formula; space group; theory; screening wave vector [Å⁻¹]
SnTl₂S₃; Pnma, orthorhombic; a fit to the RPA's screening (on r2SCAN's bands); 1.20